* elementary step ZrBr2(ads) + H(ads) → ZrBr(ads) + HBr(ads) on D023-ZrAl3(110) (Al termination): harmonic transition-state theory on rev-vdW-DF2 (remark: this method missed its lab check on barriers) log₁₀(k1/s⁻¹), forward step, per site with θ = 1 for each adsorbed reactant, T = 200 °C -8.3, log₁₀(k1/s⁻¹), forward step, per site with θ = 1 for each adsorbed reactant, T = 300 °C -4.5, log₁₀(k1/s⁻¹), forward step, per site with θ = 1 for each adsorbed reactant, T = 400 °C -1.9, log10 kb (s⁻¹ per site, unit coverages) at 300 °C 12.3